compound & space group & case & functional & calculated band gap E$_g$ [eV] & expt. \\
\hline
TaW$_3$CN$_3$ & Pmm2 & on the lattice of VW3CN3 & r²SCAN-L & 0.00 & - \\
Zn3S2Se & P-4m2 & - & DFT (r2SCAN) & 2.27 & - \\
V4InGeN2 & P-6m2 & - & HISS & 0.00 & - \\
Zr$_3$TiSe$_8$ & Cm & - & DFT (r2SCAN) & 0.74 & - \\
2H-YCuO2 & P63/mmc & -0.5% biaxial strain in the (0001) plane & DD-PBE0 & 4.40 & unstrained YCuO2 (phase not stated): optical gap = 3.5 eV \\
NiPdIn4 & P4/mmm & - & hybrid DFT (HSE06) & 0.00 & - \\
Na$_2$Ga$_2$O$_2$SSe & Pm & -2% biaxial strain in the (001) plane & hybrid DFT (HSE06) & 3.49 & - \\
SnGeSi4 & P3m1 & at 1 GPa & DFT (r2SCAN) & 0.31 & - \\